r2SCAN+rVV10//rev-vdW-DF2 gives solid La(C12H24N3)3 (C12H24N3 has SMILES CC(C)N=C([N-]C(C)C)N1CCCCC1) (molecular crystal, space group P-1, 2 formula units per primitive cell, hypothetical packing copied from the Ce analogue) (remark: the same calculation in rev-vdW-DF2 missed its lab check on differences between like compounds) a static-lattice sublimation energy of 194.6 kJ/mol and an estimated sublimation enthalpy ΔH_sub at 298 K (static ΔE_sub − 2RT) of 189.7 kJ/mol. rev-vdW-DF2 gives solid Bi2(Et)4Te (crystal type: molecular, space group: P43212, formula units per primitive cell: 4) (remark: this method missed its lab check on differences between like compounds; this functional's sublimation energies depend on the pseudopotentials) a static-lattice sublimation energy of 138.9 kJ/mol, a solid-to-gas enthalpy change at 298 K of 135.4 kJ/mol, an intermolecular cohesive energy (molecules fixed in their crystal conformation) of 167.4 kJ/mol and an intramolecular energy change on going from the crystal conformation to the relaxed gas-phase conformation of -28.4 kJ/mol. rev-vdW-DF2 predicts that solid Lu(C8H17N2)3 (C8H17N2 has SMILES CC[N-]C(C)=NC(C)(C)C) (hypothetical P21/c molecular crystal with 4 formula units in the primitive cell, packing taken from the Gd analog) (remark: this method missed its lab check on differences between like compounds; this functional's sublimation energies depend on the pseudopotentials) has a static-lattice sublimation energy of 149.4 kJ/mol, an estimated sublimation enthalpy ΔH_sub at 298 K (static ΔE_sub − 2RT) of 144.4 kJ/mol, an intermolecular cohesive energy (molecules fixed in their crystal conformation) of 160.5 kJ/mol and an intramolecular energy change on going from the crystal conformation to the relaxed gas-phase conformation of -11.1 kJ/mol. r2SCAN+rVV10//rev-vdW-DF2 predicts that solid Ti(C18H15As)2Cl4 (C18H15As has SMILES c1ccc([As](c2ccccc2)c2ccccc2)cc1) (molecular crystal, space group P-1, 1 formula unit per primitive cell, an ordered model of a disordered crystal) (remark: the same calculation in rev-vdW-DF2 missed its lab check on differences between like compounds) has a static-lattice sublimation energy of 255.9 kJ/mol and a solid-to-gas enthalpy change at 298 K of 252.1 kJ/mol. PBE0-D4//rev-vdW-DF2 gives solid Sn(S2CNEt2)4 (molecular crystal in the C2/c structure, primitive cell of 2 formula units) (remark: the same calculation in rev-vdW-DF2 missed its lab check on differences between like compounds) a static-lattice sublimation energy of 225.5 kJ/mol, a solid-to-gas enthalpy change at 298 K of 221.4 kJ/mol and a D4 vdW part of the vibrationless sublimation energy of 228.3 kJ/mol. PBE0-D4//rev-vdW-DF2 predicts that solid Sm(diglyme)(hfac)3 (type: molecular crystal, space group: P21/c, Z (primitive): 4, model: ordered (actual crystal disordered)) (remark: the same calculation in rev-vdW-DF2 missed its lab check on differences between like compounds) has a static-lattice sublimation energy of 128.1 kJ/mol, an estimated sublimation enthalpy ΔH_sub at 298 K (static ΔE_sub − 2RT) of 123.2 kJ/mol and a D4 vdW part of the vibrationless sublimation energy of 139.2 kJ/mol. r2SCAN-D4//rev-vdW-DF2 gives solid Ga(C13H25N2)(Me)2 (C13H25N2 has SMILES CC(=CC(C)=NC(C)(C)C)[N-]C(C)(C)C) (molecular crystal, space group Fdd2, 2 formula units per primitive cell, hypothetical packing copied from the Al analogue) (remark: the same calculation in rev-vdW-DF2 missed its lab check on differences between like compounds) a static-lattice sublimation energy of 103.3 kJ/mol, an estimated sublimation enthalpy ΔH_sub at 298 K (static ΔE_sub − 2RT) of 98.4 kJ/mol and a D4 vdW part of the vibrationless sublimation energy of 70.0 kJ/mol. r2SCAN-D4//rev-vdW-DF2 predicts that solid Fe(tBu-dad)2 (orthorhombic molecular crystal, Pnma (No. 62), Z = 4) (remark: the same calculation in rev-vdW-DF2 missed its lab check on differences between like compounds) has a static-lattice sublimation energy of 112.7 kJ/mol, an estimated sublimation enthalpy ΔH_sub at 298 K (static ΔE_sub − 2RT) of 107.7 kJ/mol and a D4 vdW part of the vibrationless sublimation energy of 81.9 kJ/mol. r2SCAN+rVV10//rev-vdW-DF2 predicts that solid La(thd)3(C7H10N2) (C7H10N2 has SMILES CN(C)c1ccncc1) (hypothetical molecular crystal, packing as in the Sm analogue, space group P21, 2 formula units per primitive cell) (remark: the same calculation in rev-vdW-DF2 missed its lab check on differences between like compounds) has a static-lattice sublimation energy of 228.2 kJ/mol and an estimated sublimation enthalpy ΔH_sub at 298 K (static ΔE_sub − 2RT) of 223.2 kJ/mol. rev-vdW-DF2 gives the sublimation Ag3(C5HF6N2)3(s) → Ag3(C5HF6N2)3(g) (C5HF6N2 has SMILES FC(F)(F)c1cc(C(F)(F)F)[n-]n1) (type: molecular crystal, space group: P-1, Z (primitive): 2, model: ordered (actual crystal disordered)) (remark: this method missed its lab check on differences between like compounds; this functional's sublimation energies depend on the pseudopotentials) a static-lattice sublimation energy of 163.6 kJ/mol, a solid-to-gas enthalpy change at 298 K of 158.5 kJ/mol, an intermolecular cohesive energy (molecules fixed in their crystal conformation) of 182.4 kJ/mol and an intramolecular energy change on going from the crystal conformation to the relaxed gas-phase conformation of -18.9 kJ/mol. rev-vdW-DF2 predicts that solid Ti(C12H21Si)2(NH2) (C12H21Si has SMILES Cc1c(C)c([Si](C)(C)C)[c-](C)c1C) (molecular crystal, space group P-1, 2 formula units per primitive cell) (remark: this method missed its lab check on differences between like compounds; this functional's sublimation energies depend on the pseudopotentials) has a static-lattice sublimation energy of 154.1 kJ/mol, an estimated sublimation enthalpy ΔH_sub at 298 K (static ΔE_sub − 2RT) of 149.1 kJ/mol, an intermolecular cohesive energy (molecules fixed in their crystal conformation) of 162.6 kJ/mol and an intramolecular energy change on going from the crystal conformation to the relaxed gas-phase conformation of -8.5 kJ/mol. rev-vdW-DF2 gives solid Fe(C10H12O)(CO)3 (C10H12O has SMILES CC(=O)C=CC1=CCCC=C1) (molecular crystal in the P21/c structure, primitive cell of 4 formula units) (remark: this method missed its lab check on differences between like compounds; this functional's sublimation energies depend on the pseudopotentials) a static-lattice sublimation energy of 117.5 kJ/mol, a solid-to-gas enthalpy change at 298 K of 111.9 kJ/mol, an intermolecular cohesive energy (molecules fixed in their crystal conformation) of 122.0 kJ/mol and an intramolecular energy change on going from the crystal conformation to the relaxed gas-phase conformation of -4.5 kJ/mol. r2SCAN-D4//rev-vdW-DF2 predicts that the sublimation K4(OSiMe3)4(s) → K4(OSiMe3)4(g) (molecular crystal in the F-43c structure, primitive cell of 2 formula units) (remark: the same calculation in rev-vdW-DF2 missed its lab check on differences between like compounds) has a static-lattice sublimation energy of 177.3 kJ/mol, a solid-to-gas enthalpy change at 298 K of 170.2 kJ/mol and a D4 vdW part of the vibrationless sublimation energy of 91.8 kJ/mol.